compound & space group & case & theory & remark & net magnetic moment μ [μB/atom] \\
\hline
orthorhombic Mn4SeTe3 & Pmm2, no. 25 & - & LDA & - & 0.0 \\
monoclinic TiPtTe4 & P2/m, no. 10 & - & r2SCAN & - & 0.0 \\
Ba4Sc2Co2O9 & Fmmm & - & PBE+U & - & 0.0 \\
cubic La4CoZn & F-43m, no. 216 & - & PBE & - & 0.0 \\
cubic CoCu2 & Fm-3m, no. 225 & - & optB88-vdW & - & 0.5 \\
orthorhombic Fe2PdNi & Pmm2, no. 25 & - & LDA & - & 1.5 \\
hexagonal MnNiAl & P63/mmc, no. 194 & -1% uniaxial strain along [1-100] & revPBE & - & 1.1 \\
tetragonal Fe2CoNi & I-4m2, no. 119 & +2.4% uniaxial strain along [110] & PBEsol & - & 1.8 \\
monoclinic MnFe2 & C2/m, no. 12 & -1.5% uniaxial strain along [100] & PBEsol & doubtful & 0.0 \\
tetragonal barium iron tantalate & P4/mmm, no. 123 & -4.5% uniaxial strain along [110], other dimensions held & r2SCAN & not the ground state & 0.5 \\
FePtPd & P3m1 & - & PBEsol & not the ground state & 1.2 \\
hexagonal Mn2CoPd & P-6m2, no. 187 & - & vdW-DF & not the ground state & 2.3 \\
VMoSe4 & - & 2D form & PBEsol & - & 0.0 \\
rhombohedral SrTi2HfO6 & R32, no. 155 & - & AM05 & - & 0.1 \\
monoclinic K2MnCo2O4 & Cc, no. 9 & - & r2SCAN & - & 0.0 \\
Cr2Ti2C3Si & P3m1 & - & LDA & - & 0.0 \\